Computed values

* (001)-oriented polar orthorhombic Hf0.5Zr0.5O2 (space group Pca2_1) between short-circuited titanium-terminated TiN(111) electrodes, 8 cation planes thick, ordered alloy, rock-salt TiN strained to fit the film, abrupt single-domain model, polarization counted from cubic fluorite, with Sc in place of all the outermost cations and 1/2 O removed for each outermost cation at its top interface, polarized toward the top interface, at the interface that the polarization points away from: r2SCAN+rVV10 (remark: not checked against measurements; the film became distorted at an interface) Hf(film)–Ti(electrode) contacts per unit interface area 12.6 per nm², d_min(Hf_film–Ti_electrode) 2.93 Å, average contact length d_avg from hafnium in the film to titanium in the electrode 3.39 Å